First-principles data

| Crystal | Method | Remark | Distance to the nearest Ta atom (at the easiest hop's saddle) [Å] | Height above the clean surface's outermost atom (at the easiest hop's saddle) [Å] | Bader charge (at the easiest hop's saddle) [e] | Magnitude of its Hirshfeld spin moment (at the easiest hop's saddle) [μB] |
|---|---|---|---|---|---|---|
| single Mo adatom on the Ta_0.75Zr_0.25 top layer of Ta(110) | r2SCAN+rVV10 | the slab's magnetism may be an artefact; the added element's arrangement is assumed | 2.36 | 1.64 | -0.49 | 1.85 |